Simulation summary

| Crystal | System | Theory | Remark | Result |
|---|---|---|---|---|
| aqueous Si(NH2)3-NHCH3 + F⁻ reaction (Si–N cleavage, SiCN cluster model) | plus 3 explicit H2O, etchant conc. 1 M, proceeding associatively | DLPNO-CCSD(T)/CBS//B3LYP-D4 plus ωB97M-V/SMD solvation | this method missed its lab check; ωB97M-V's Si-N barriers are far below those from measured etch rates | largest free energy barrier at 25 °C measured from the reactants or any preceding minimum 80.0 kJ mol⁻¹; log10 k (Eyring, per bond, k in s⁻¹, 25 °C, 1 M etchant) -1.2 |
| aqueous cleavage of the Si-C bond of Si(OH)3-CH2SiH3 (a cluster model of SiC or SiCO) by two HF | 3 further explicit waters, etchant at 1 mol/L, its parts already together, a second alternative to the lowest path found, direct path with no adduct | r2SCAN-D4/SMD//B3LYP-D4 | this method missed its lab check | largest free energy barrier at 25 °C measured from the reactants or any preceding minimum 139.7 kJ mol⁻¹ |
| aqueous-phase F⁻ attack that cleaves the Si–N bond of the SiN_x model cluster Si(NH2)3-NH2 | plus 3 explicit H2O, etchant conc. 1 M, proceeding associatively | r2SCAN-D4/SMD//B3LYP-D4 | this method missed its lab check; ωB97M-V's Si-N barriers are far below those from measured etch rates | largest free energy barrier at 25 °C measured from the reactants or any preceding minimum 67.3 kJ mol⁻¹; log10 k (Eyring, per bond, k in s⁻¹, 25 °C, 1 M etchant) 1.0 |
| aqueous cleavage of the Si-O bond of Si(CH3)-O at a corner of the cage Si4O6, whose other corners bear H (a cluster model of a low-k organosilicate) by F⁻ | plus 3 explicit H2O, etchant conc. 1 M, proceeding associatively | LC-ωPBE-D3(BJ)/SMD//B3LYP-D4 | this method missed its lab check | largest free energy barrier at 25 °C measured from the reactants or any preceding minimum 48.5 kJ mol⁻¹; log10 k (Eyring, per bond, k in s⁻¹, 25 °C, 1 M etchant) 4.3 |
| the aqueous cleavage of the Y-O bond of YCl2(H2O)-OY(OH)2(H2O) (a cluster model of Y2O3) by HF2⁻ | 3 further explicit waters, etchant at 1 mol/L, a path on which the metal first binds the new group | ωB97M-V/SMD//B3LYP-D4 | this method missed its lab check; the metal has fewer neighbors than in many solids, so may react far more easily than its film; the metal may hold too few waters; ωB97M-V's barriers on metals are below measured ones; forms with a further bridge, which can be much lower, were left out | largest free energy barrier at 25 °C measured from the reactants or any preceding minimum 52.2 kJ mol⁻¹; log10 k (Eyring, per bond, k in s⁻¹, 25 °C, 1 M etchant) 3.6 |
| silicon nitride wet-etch step in which water, aided by H3PO4, cleaves the Si-N bond of the model cluster Si(NHSiH3)2(OH)-NHSiH3 in aqueous solution | plus 3 explicit H2O, etchant conc. 1 M, proceeding associatively | ωB97M-V/SMD//B3LYP-D4 | this method missed its lab check; ωB97M-V's Si-N barriers are far below those from measured etch rates | largest free energy barrier at 25 °C measured from the reactants or any preceding minimum 54.1 kJ mol⁻¹; log10 k (Eyring, per bond, k in s⁻¹, 25 °C, 1 M etchant) 3.3; base-10 logarithm of the second-order rate constant per bond in L/(mol·s) from the Eyring equation at 25 °C and infinite dilution 3.3 |
| oxidation by H2O2(aq) combined with H3O⁺ of the indium-phosphorus bond in the In(OH)2(H2O)-PH2 cluster used to model InP | 3 additional explicit water molecules, 1 M preassociated etchant, stepwise oxidation | ωB97M-V/C-PCM//B3LYP-D4 | this method missed its lab check; probably too high, as this functional overestimates saddles with a long O-O bond; the metal has fewer neighbors than in many solids, so may react far more easily than its film; the metal may hold too few waters; ωB97M-V's barriers on metals are below measured ones | maximum Gibbs energy rise from the reactants or any on- or off-path minimum to a later transition state at 25 °C 123.5 kJ mol⁻¹; log10 k (Eyring, per bond, k in s⁻¹, 25 °C, 1 M preassociated etchant) -8.8 |
| Si–N bond scission by aqueous HF/CH3COOH in the SiN_x model cluster Si(NH2)2(OH)-NHSiH3 | 1 M pre-complexed etchant, +3 explicit H2O, associative route | ωB97M-V/SMD//B3LYP-D4 | this method missed its lab check; probably overstates the barrier, as another protonated group would leave first; a lower path may exist; ωB97M-V's Si-N barriers are far below those from measured etch rates | maximum Gibbs energy rise from the reactants or any on- or off-path minimum to a later transition state at 25 °C 70.3 kJ mol⁻¹; log10 k (Eyring, per bond, k in s⁻¹, 25 °C, 1 M preassociated etchant) 0.5 |
| aqueous cleavage of the Ge-O bond of Ge(GeH3)3-OGeH3 (a cluster model of germanium's native oxide) by OH⁻ | plus 3 explicit H2O, etchant conc. 1 M, proceeding associatively | r2SCAN-D4/SMD//B3LYP-D4 | this method missed its lab check; rough, as its top isn't a saddle | largest free energy barrier at 25 °C measured from the reactants or any preceding minimum 34.1 kJ mol⁻¹; log10 k (Eyring, per bond, k in s⁻¹, 25 °C, 1 M etchant) 6.8 |
| wet-etch step in which H3PO4 in water breaks the Si-O bond of SiF3-OGe(OH)3 (cluster model of the oxide formed on SiGe) | 1 M etchant, 3 more waters treated explicitly, associative channel, distinct from the lowest-lying path found | r2SCAN-D4/SMD//B3LYP-D4 | this method missed its lab check | largest free energy barrier at 25 °C measured from the reactants or any preceding minimum 41.2 kJ mol⁻¹ |
| the aqueous oxidation of the Ge-Si bond of GeH(SiH3)F-SiH3 (a cluster model of SiGe) by H2O2 | 3 further explicit waters, etchant at 1 mol/L, an alternative to the lowest path found, multistep oxidation | r2SCAN-D4/SMD//B3LYP-D4 | this method missed its lab check; ωB97M-V's barriers for Ge and SiGe are far above those from measured etch rates | largest free energy barrier at 25 °C measured from the reactants or any preceding minimum 73.9 kJ mol⁻¹ |
| the aqueous cleavage of the Si-O bond of SiF-O at a corner of the cage Si4O6, whose other corners bear H (a cluster model of SiO2) by HF2⁻ | 3 further explicit waters, etchant at 1 mol/L, an alternative to the lowest path found, associative path | ωB97M-V/C-PCM//B3LYP-D4 | this method missed its lab check | largest free energy barrier at 25 °C measured from the reactants or any preceding minimum 38.6 kJ mol⁻¹ |
| aqueous Si-N bond rupture in the Si(NHSiH3)(OSiH3)(OH)-NHSiH3 cluster model of Si oxynitride with H3PO4 as the etching species | plus 3 explicit H2O, etchant conc. 1 M, proceeding associatively | ωB97M-V/C-PCM//B3LYP-D4 | this method missed its lab check; ωB97M-V's Si-N barriers are far below those from measured etch rates | largest free energy barrier at 25 °C measured from the reactants or any preceding minimum 43.0 kJ mol⁻¹; log10 k (Eyring, per bond, k in s⁻¹, 25 °C, 1 M etchant) 5.3 |
| Sn–O bond cleavage in Sn(CH3)(OH)2-OSn(OH)2CH3 (tin-oxo photoresist cluster model) by HF in aqueous solution | pathway other than the lowest located, new ligand first coordinates at the metal center, 3 additional waters treated explicitly, 1 molar etchant | PBE0-D3(BJ)/SMD//B3LYP-D4 | this method missed its lab check; rough, as a constrained structure stands in for a saddle; the metal has fewer neighbors than in many solids, so may react far more easily than its film; the metal may hold too few waters; ωB97M-V's barriers on metals are below measured ones; forms with a further bridge, which can be much lower, were left out | largest free energy barrier at 25 °C measured from the reactants or any preceding minimum 38.8 kJ mol⁻¹ |
| the aqueous cleavage of the Si-N bond of Si(NH2)2-NH in the ring Si(NH2)2NH(SiH2NH)2 (a cluster model of silicon nitride) by water (helped by H3PO4) | 3 further explicit waters, etchant at 1 mol/L, an alternative to the lowest path found, associative path | ωB97M-V/C-PCM//B3LYP-D4 | this method missed its lab check; ωB97M-V's Si-N barriers are far below those from measured etch rates | largest free energy barrier at 25 °C measured from the reactants or any preceding minimum 82.8 kJ mol⁻¹ |
| the aqueous cleavage of the Al-N bond of Al(OH)2(H2O)-NHAl(OH)2(H2O) (a cluster model of AlN) by acetic acid | 3 further explicit waters, etchant at 1 mol/L, a path on which the metal first binds the new group | ωB97M-V/C-PCM//B3LYP-D4 | this method missed its lab check; the metal has fewer neighbors than in many solids, so may react far more easily than its film; the metal may hold too few waters; ωB97M-V's barriers on metals are below measured ones; forms with a further bridge, which can be much lower, were left out | largest free energy barrier at 25 °C measured from the reactants or any preceding minimum 48.2 kJ mol⁻¹; log10 k (Eyring, per bond, k in s⁻¹, 25 °C, 1 M etchant) 4.4 |
| Si–Ge bond oxidation in SiH(OH)2-GeH3 (SiGe model cluster) by aqueous HO2⁻ | 3 additional explicit water molecules, 1 M etchant, stepwise oxidation | r2SCAN-D4/SMD//B3LYP-D4 | this method missed its lab check; ωB97M-V's barriers for Ge and SiGe are far above those from measured etch rates | largest free energy barrier at 25 °C measured from the reactants or any preceding minimum 32.1 kJ mol⁻¹; log10 k (Eyring, per bond, k in s⁻¹, 25 °C, 1 M etchant) 7.2 |
| the aqueous cleavage of the B-O bond of B(OH)2-OB(OH)2 (a cluster model of B2O3) by water | 3 further explicit waters, in pure water, associative path | ωB97M-V/C-PCM//B3LYP-D4 | this method missed its lab check | largest free energy barrier at 25 °C measured from the reactants or any preceding minimum 54.2 kJ mol⁻¹; log10 of the Eyring rate constant per bond (s⁻¹) in pure water at 25 °C 3.3 |
| acidic Si–C hydrolysis (cluster: SiF3-CH3, model for: low-k SiCOH, etchant: aq. H3O⁺) | 1 M etchant, 4 more waters treated explicitly, associative channel, distinct from the lowest-lying path found | PBE0-D3(BJ)/SMD//B3LYP-D4 | this method missed its lab check; probably too high, as the hydronium must stay beside the bond | largest free energy barrier at 25 °C measured from the reactants or any preceding minimum 169.9 kJ mol⁻¹ |
| aqueous oxidation of the Si-H bond of Si(OH)-H on an edge of a ten-atom cage cut from silicon and capped with H, as on a (100) face (a cluster model of silicon) by H2O2 | explicit solvation by 3 extra H2O, etchant conc. 1 M, nonconcerted oxidation, alternate mechanism to the lowest found | LC-ωPBE-D3(BJ)/SMD//B3LYP-D4 | this method missed its lab check | largest free energy barrier at 25 °C measured from the reactants or any preceding minimum 148.8 kJ mol⁻¹ |
| Si–Si bond rupture in aqueous medium with F⁻ as the etching species (silicon represented by the cluster SiH2(OH)–SiH3) | plus 3 explicit H2O, etchant conc. 1 M, proceeding associatively | ωB97M-V/SMD//B3LYP-D4 | this method missed its lab check | largest free energy barrier at 25 °C measured from the reactants or any preceding minimum 48.2 kJ mol⁻¹; log10 k (Eyring, per bond, k in s⁻¹, 25 °C, 1 M etchant) 4.4; base-10 logarithm of the second-order rate constant per bond in L/(mol·s) from the Eyring equation at 25 °C and infinite dilution 4.4 |
| the aqueous cleavage of the Si-N bond of Si(NH2)2F-NH2 (a cluster model of silicon nitride) by acid hydrolysis with H3O⁺ | 3 further explicit waters, etchant at 1 mol/L, a second alternative to the lowest path found, associative path | PBE0-D3(BJ)/SMD//B3LYP-D4 | this method missed its lab check; ωB97M-V's Si-N barriers are far below those from measured etch rates | largest free energy barrier at 25 °C measured from the reactants or any preceding minimum 51.8 kJ mol⁻¹ |
| the aqueous oxidation of the Ge-Si bond of GeH(SiH3)2-SiH3 (a cluster model of SiGe) by H2O2 | 3 further explicit waters, etchant at 1 mol/L, one-step oxidation | ωB97M-V/SMD//B3LYP-D4 | this method missed its lab check; ωB97M-V's barriers for Ge and SiGe are far above those from measured etch rates | largest free energy barrier at 25 °C measured from the reactants or any preceding minimum 129.8 kJ mol⁻¹; log10 k (Eyring, per bond, k in s⁻¹, 25 °C, 1 M etchant) -9.9; base-10 logarithm of the second-order rate constant per bond in L/(mol·s) from the Eyring equation at 25 °C and infinite dilution -9.9 |
| hydrolytic cleavage of the silicon–nitrogen bond of the SiBN model compound Si(OH)3-NHBH2 by H2O in an aqueous medium | associative route in pure H₂O, 3 explicit waters in addition to the reactants | DLPNO-CCSD(T)/CBS//B3LYP-D4 plus ωB97M-V/SMD solvation | this method missed its lab check; ωB97M-V's Si-N barriers are far below those from measured etch rates | largest free energy barrier at 25 °C measured from the reactants or any preceding minimum 118.5 kJ mol⁻¹; log10 of the Eyring rate constant per bond (s⁻¹) in pure water at 25 °C -8.0 |
| Ge–Si bond cleavage in GeH(SiH3)F-SiH3 (a cluster model of SiGe) by HF in aqueous solution | plus 3 explicit H2O, etchant conc. 1 M, proceeding associatively | ωB97M-V/C-PCM//B3LYP-D4 | this method missed its lab check; ωB97M-V's barriers for Ge and SiGe are far above those from measured etch rates | largest free energy barrier at 25 °C measured from the reactants or any preceding minimum 165.1 kJ mol⁻¹; log10 k (Eyring, per bond, k in s⁻¹, 25 °C, 1 M etchant) -16.1 |
| aqueous cleavage of the Si-Si bond of SiH-Si across the dimer of a nine-atom cage cut from Si(100) and capped with H (a cluster model of silicon) by F⁻ | 1 M etchant, 3 more waters treated explicitly, associative channel, distinct from the lowest-lying path found | ωB97M-V/SMD//B3LYP-D4 | this method missed its lab check; rough, as a constrained structure stands in for a saddle | largest free energy barrier at 25 °C measured from the reactants or any preceding minimum 83.5 kJ mol⁻¹ |
| the aqueous cleavage of the Si-Si bond of SiH(SiH3)(OH)-SiH3 (a cluster model of silicon) by H3PO4 | 3 further explicit waters, etchant at 1 mol/L, direct path with no adduct | DLPNO-CCSD(T)/CBS//B3LYP-D4 plus ωB97M-V/SMD solvation | this method missed its lab check | largest free energy barrier at 25 °C measured from the reactants or any preceding minimum 122.9 kJ mol⁻¹; log10 k (Eyring, per bond, k in s⁻¹, 25 °C, 1 M etchant) -8.7 |
| aqueous-phase acidic hydrolysis of the silicon–nitrogen bond by H3O⁺ in silicon nitride modeled as the Si(NH2)2(OH)-N(SiH3)2 cluster | 1 M etchant, 3 more waters treated explicitly, associative channel, distinct from the lowest-lying path found | ωB97M-V/SMD//B3LYP-D4 | this method missed its lab check; ωB97M-V's Si-N barriers are far below those from measured etch rates | largest free energy barrier at 25 °C measured from the reactants or any preceding minimum 83.1 kJ mol⁻¹ |
| H3PO4 attack on SiH(OSiH3)2–OSiH3 (molecular model of hydridosilsesquioxane) in water with cleavage of the Si–O bond | plus 3 explicit H2O, etchant conc. 1 M, proceeding associatively | ωB97M-V/C-PCM//B3LYP-D4 | this method missed its lab check | largest free energy barrier at 25 °C measured from the reactants or any preceding minimum 80.1 kJ mol⁻¹; log10 k (Eyring, per bond, k in s⁻¹, 25 °C, 1 M etchant) -1.2 |
| Si–H bond cleavage in SiF3-H by F⁻ in aqueous solution | plus 3 explicit H2O, etchant conc. 1 M, proceeding associatively | r2SCAN-D4/SMD//B3LYP-D4 | this method missed its lab check | largest free energy barrier at 25 °C measured from the reactants or any preceding minimum 53.6 kJ mol⁻¹; log10 k (Eyring, per bond, k in s⁻¹, 25 °C, 1 M etchant) 3.4 |
| the aqueous cleavage of the P-O bond of [PH(O)(OH)-OPH(O)2]⁻ by water | 3 further explicit waters, in pure water, direct path with no adduct | r2SCAN-D4/SMD//B3LYP-D4 | this method missed its lab check | largest free energy barrier at 25 °C measured from the reactants or any preceding minimum 99.2 kJ mol⁻¹; log10 of the Eyring rate constant per bond (s⁻¹) in pure water at 25 °C -4.6 |
| Si–C bond cleavage by aqueous HF2⁻ in the low-k organosilicate cluster model SiF3-CH3 | plus 4 explicit H2O, etchant conc. 1 M, proceeding associatively | DLPNO-CCSD(T)/CBS//B3LYP-D4 plus ωB97M-V/SMD solvation | this method missed its lab check | largest free energy barrier at 25 °C measured from the reactants or any preceding minimum 121.0 kJ mol⁻¹; log10 k (Eyring, per bond, k in s⁻¹, 25 °C, 1 M etchant) -8.4 |